Within DFT (r2SCAN), interstitial B in monoclinic HfO2 in P21/c (net spin 1 μB at charge -2 and 0 μB at charge -3, in a metastable form at charge -2) (remark: one charge is never the lowest (negative U); such values missed their lab check) is found to have a reorganisation energy λ for q = -2, starting at the q = -3 equilibrium geometry of 0.87 eV, a Huang–Rhys factor in charge state -2, starting from the geometry of charge state -3 of 26, an effective phonon frequency ħΩ for charge state -2 in the -2/-3 configuration coordinate diagram of 26 meV, a reorganisation energy λ for q = -3, starting at the q = -2 equilibrium geometry of 0.85 eV, a Huang–Rhys factor in charge state -3, starting from the geometry of charge state -2 of 24 and an effective phonon frequency ħΩ for charge state -3 in the -2/-3 configuration coordinate diagram of 27 meV. Within rev-vdW-DF2, SiC on Al/Ni-terminated NiAl(110) is found to have a Bader net charge Q_ads of -1.38 e, an adsorbate-induced work function change, one adsorbate per 0.94 nm² of 0.00 eV and a harmonic ν_max of the adsorbate of 787 cm-1. Within PBEsol on r2SCAN+rVV10 geometries, a shorted capacitor of polar (Pca21) HfO2 (001) between Au(111) electrodes (8 cation planes thick, fcc Au strained to fit the film, abrupt single-domain model, polarization counted from cubic fluorite) (remark: not checked against measurements; an electrode reconstructed) is found to have an internal electric field along the film normal (positive along the polarization) of 0.0 MV/cm. Within harmonic free energies on r2SCAN+rVV10//rev-vdW-DF2, an adlayer of atomic O on Si-terminated ZrSi2(021) (axes c < a < b) (0.92 nm² cell) (remark: not checked against measurements; rough, and ignores reactions; a lower bound, as no denser layer was counted) is found to have a thermodynamic equilibrium coverage (T = 200 °C, p = 10 Pa O2) of 17.5 per nm², a thermodynamic equilibrium coverage (T = 300 °C, p = 10 Pa O2) of 17.5 per nm² and a thermodynamic equilibrium coverage (T = 400 °C, p = 10 Pa O2) of 17.5 per nm². Within rev-vdW-DF2, SiH2F2 on Si-terminated C54-TiSi2(111) (remark: this method missed its lab check; some starts fell apart, so it may be short-lived) is found to have an E_ads (negative if bound) of -0.39 eV and an energy of formation from HF(g), SiH4(g) and H2(g) of -2.87 eV. Within r2SCAN+rVV10, wurtzite GaN co-doped with Be (16.7% of cation sites) and Ti (16.7% of cation sites) (stress-free, one quasi-random Ga32Be8Ti8N48 cell) is found to have a crystallographic density of 5.362 g/cm^3, an effective polar phonon frequency (⊥ c) of 550 cm-1 and an effective polar phonon frequency for E ∥ c of 498 cm-1. Within r2SCAN-D4//rev-vdW-DF2, the sublimation 1/3 Sn3(Me)6S3(s) → SnC2H6S(g) (molecular crystal, space group P43212, 4 formula units per primitive cell) (remark: the same calculation in rev-vdW-DF2 missed its lab check on differences between like compounds) is found to have an electronic energy change on sublimation (no vibrational terms) of 216.7 kJ mol⁻¹ and a ΔH_subl at 298 K (est., static energy less 2RT) of 211.7 kJ mol⁻¹. an extra H atom in amorphous Ir45Ta55 (mean over cells, at the most stable site) was studied in DFT (r2SCAN) (remark: a learned potential made the glass), where its distance from H to the nearest host atom equals 1.92 Å and its coordination number of H equals 3.7. the CsCl-type RuAl(110) / about 10 Å of melt-quenched TaN / CsCl-type RuAl(110) junction (the lowest in energy of 3 small samples, listed from the bottom up, close-packed rows parallel) was studied in RPBE (remark: the same calculation in r2SCAN missed its lab check; a learned potential made the glass), where its unrelaxed work of separation at the weakest rigid cut equals 3.51 J/m², its relaxed work of separation at the weakest rigid cut equals 3.34 J/m², its rigid work of separation (between the lower RuAl and the TaN) equals 4.34 J/m² and its rigid work of separation (between the TaN and the upper RuAl) equals 4.00 J/m². gaseous ReOBr⁻ (doublet, anion of: bromooxorhenium) was studied in ωB97X-D3(BJ), where its ZPVE equals 0.078 eV. Within r2SCAN ΔSCF on r2SCAN+rVV10 geometries, a C atom (bonded to 2 H, C and S) of intact adsorbed EtSH on adsorbate-free cubic-phase TaN(100) with structural distortion (coverage 0.65 per nm²) (remark: its lab check passed, but had no case like this; the thin slab distorts; the surface is metastable, as it has a lower form; the slab is probably too thin, so it may be 0.4 eV off) is found to have an EB(C 1s) (EF = 0, calibrated to one experimental line) of 286.31 eV. the gas-phase dissociative electron attachment e⁻ + Ru(CO)(PF3) → Ru(CO)⁻ + PF3 was studied in r2SCAN-D4//ωB97X-D3(BJ) (remark: not checked against measurements; a ground state's spin is unsure), where its 0 K thermochemical limit for the reaction equals 0.64 eV. Mo(CO)6 adsorbed on a full inhibitor layer of acetic acid (bound by AcOH + OH* → C2H3O2* + H2O; 5.4 per nm²), less one molecule per cell, on amorphous Al2O3 with 7.2 OH per nm² (1.11 nm² cell) was studied in r2SCAN+rVV10 (remark: not checked against measurements; one patch of a glass that a learned potential made; the reference layer relaxed to a lower form; the slab has a lower form), where its molecular ΔE_ads (negative for binding) equals -0.74 eV. The reaction O-H* + SiH3(NiPr2) → O-SiH2(NiPr2)* + H2 (SiH3(NiPr2) = (diisopropylamino)silane) on model SiOCH: methylated a-SiO2, 2.8 Si-CH3 nm⁻², 1.4 OH nm⁻² (1.45 nm² cell) was studied in ωB97M-V//r2SCAN+rVV10 (remark: r2SCAN+rVV10 missed its lab check on barriers; one patch of a glass that a learned potential made; the slab may have a lower form), where its energy barrier with respect to the adsorbed state equals 1.72 eV and its ΔETS (vs. separated reactants) equals 0.91 eV. CO on unpassivated GaAs(110) (coverage 0.74 per nm², intact) was studied in r2SCAN+rVV10, where its substrate deformation energy E_def,sub equals 0.06 eV, its energy cost of distorting the adsorbate from its free geometry to its adsorbed geometry equals 0.00 eV, its interaction energy (E_int) of the distorted fragments, adsorbate and surface equals -0.55 eV, its nonlocal dispersion contribution to the adsorption energy equals -0.12 eV, its ΔZPE of adsorption equals 0.05 eV and its highest-frequency harmonic mode of the adsorbate equals 2163 cm-1. SiH3(NMe2) adsorbed on a free monolayer of WS2 (coverage 0.72 per nm², intact) was studied in r2SCAN+rVV10, where its substrate deformation energy E_def,sub equals 0.00 eV, its energy cost of distorting the adsorbate from its free geometry to its adsorbed geometry equals 0.01 eV, its interaction energy (E_int) of the distorted fragments, adsorbate and surface equals -0.46 eV and its nonlocal dispersion contribution to the adsorption energy equals -0.32 eV. Within r2SCAN-D4//ωB97X-D3(BJ), the dissociation of GeCl3 into GeCl2 and Cl in the gas phase (remark: not checked against measurements) is found to have a BDE at 0 K of 2.13 eV. Within ωB97X-D3(BJ), gaseous SiH3Et (name: ethylsilane) is found to have a ZPVE of 2.467 eV. Within r2SCAN + Boltzmann transport with a constant mean free path, cubic CaLi2 in No. 227 (r2SCAN structure) (remark: this method missed its lab check) is found to have an apparent carrier concentration from the magnitude of the mean Hall coefficient at 295 K of 4.49 ×10²² cm⁻³ and a μH/λ at 295 K (mean free path λ in nm) of 1.25 cm²/Vs. Within r2SCAN+rVV10, the reaction Cl* + H2 → H* + HCl on Cu(100), with half a layer of Cl in fourfold hollows (c(2×2)) (1.01 nm² cell) is found to have a ΔZPE‡ relative to the separated reactants of 0.05 eV. the decomposition of surface-bound CHCHC(CHC)CHC to surface-bound CCHC(CHC)CHC and hydrogen adatom on Co(0001) was studied in RPBE//rev-vdW-DF2, where its activation barrier relative to the adsorbed reactant equals 0.62 eV. Within r2SCAN-D4//ωB97X-D3(BJ), the gas-phase dissociative ionization e⁻ + C2F5CH=CH2 → CF3CFCHCH2 + F⁺ + 2 e⁻ (parent molecule: 3,3,4,4,4-pentafluoro-1-butene) is found to have a 0 K thermochemical limit for the reaction of 21.69 eV. Within CCSD(T)//PBE0-D3(BJ), the gas-phase reaction GaCl2(NEtMe) → GaHCl2 + MeN=CHMe (remark: not checked against measurements) is found to have a ΔH^‡(298 K), single step of 164.7 kJ mol⁻¹. Within transition-state theory on ωB97M-V//r2SCAN+rVV10, the reaction N-H* + N-Hf(NH2)3* → (N)2Hf(NH2)2* + NH3 (condensation; following N-H* + HfCl4 → N-HfCl3* + HCl and then N-HfCl3* + NH3 → N-HfCl2(NH2)* + HCl and then N-HfCl2(NH2)* + NH3 → N-HfCl(NH2)2* + HCl and then N-HfCl(NH2)2* + NH3 → N-Hf(NH2)3* + HCl; the grafted Hf is bonded to one NH and one NH2 of the surface) on AlN(10-10) with Al-NH2 and N-H surface groups, one on each top Al and N atom (0.93 nm² cell) (remark: not checked against measurements; the products lie above the transition state) is found to have a log10(k/s⁻¹) at 100 °C of 4.8, a log10(k/s⁻¹) at 200 °C of 6.3, a log10(k/s⁻¹) at 300 °C of 7.3 and a log10(k/s⁻¹) at 400 °C of 8.1. (La, Al) co-substituted perovskite CaTiO3 (3 La on Ca sites and 3 Al on Ti sites per 8 formula units) (one quasi-random cell, stress-free, space group P1, pseudocubic axes a ≤ b ≤ c, single domain at 0 K and fixed strain) was studied in DFT-PBEsol (remark: the same calculation in r2SCAN+rVV10 missed its lab check; the perovskite cell's tilts and polarity may come from its cation order; the cell is polar, so this may be a frozen ferroelectric's response; r2SCAN+rVV10 overestimates undoped CaTiO3's permittivity), where its mean static dielectric constant ε0 equals 67.1, its static εr (E ∥ a) equals 80.6, its εb(0) equals 74.9 and its static permittivity εc equals 45.9. the gas-phase dissociative electron attachment e⁻ + Te(NMe2)(OH) → Te(NMe2)⁻ + OH was studied in ωB97M-V//ωB97X-D3(BJ) (remark: not checked against measurements), where its 0 K thermochemical limit for the reaction equals 1.10 eV. Within rev-vdW-DF2, cyclo-CCCH2CH2CHCHCH2CH_ads at the Ru(0001) surface is found to have a Bader net charge Q_ads of -0.94 e, an adsorbate-induced work function change, one adsorbate per 1.02 nm² of -0.98 eV and a harmonic ν_max of the adsorbate of 3007 cm-1. An O atom (bonded to 1 In, 1 Ga and 2 Zn; 3.21 Å from the defect) at an O vacancy (charge 0; the missing O was bonded to 2 Ga and 2 Zn; nearest metals Ga at 1.4 Å, Zn at 1.6 Å, Zn at 2.3 Å, Ga at 2.4 Å and Zn at 3.5 Å) in amorphous InGaZnO4 was studied in HSE06 on r2SCAN geometries (remark: such values missed their lab check; a learned potential made the glass), where its nuclear quadrupole coupling constant C_Q of ¹⁷O equals -2.79 MHz. SrHfO3 crystallized in a perovskite lattice ((111) film at +2% biaxial strain, space group P21/c) was studied in DFT-PBEsol (remark: not checked against measurements), where its strain-induced energy change ΔE from the zero-stress state equals 45.1 meV per formula unit and its average in-plane stress (tensile positive) equals 5.5 GPa. The reaction N-H* + Mo(NMe2)4 → N-Mo(NMe2)3* + HNMe2 (Mo(NMe2)4 = tetrakis(dimethylamido)molybdenum) at a full inhibitor layer of acetic acid (bound by AcOH + NH2* → C2H3O2* + NH3; 4.3 per nm²) on NH2/NH-terminated amorphous Si3N4 (4.3 NH2/nm², 4.3 NH/nm²) (1.16 nm² cell) was studied in HSE06-D3(BJ)//r2SCAN+rVV10 (remark: not checked against measurements; its edge-sharing tetrahedra may be unusually reactive; its electronic state is in doubt; one patch of a glass that a learned potential made; the slab has a lower form), where its final-state energy with products adsorbed, relative to reactants at infinite separation equals 0.86 eV and its overall energy change of reaction from isolated reactants to isolated products equals 0.48 eV. Within binary-encounter-Bethe (BEB) theory on Hartree-Fock orbitals with an ωB97M-V threshold, gaseous Sn(allyl)Cl3 (name: (allyl)trichlorotin) (remark: not checked against measurements) is found to have a maximum total EI cross section of 19.0 Å² and an E(σ_max) for electron-impact ionization of 71 eV. NaMo6Se8 in R-3 (r2SCAN structure) was studied in LAK + Boltzmann transport with a constant mean free path (remark: not checked against measurements), where its three-axis-averaged transverse orbital Δρ/ρ(0) at Bℓ = 100 T nm (ℓ the mean free path) equals 1.4 %, its three-axis-averaged transverse orbital Δρ/ρ(0) at Bℓ = 1000 T nm (ℓ the mean free path) equals 37 %, its longitudinal Lorentz-force magnetoresistance Δρ/ρ0 (three-axis mean, B × mean free path = 100 T nm) equals 0.80 % and its longitudinal Lorentz-force magnetoresistance Δρ/ρ0 (three-axis mean, B × mean free path = 1000 T nm) equals 18 %.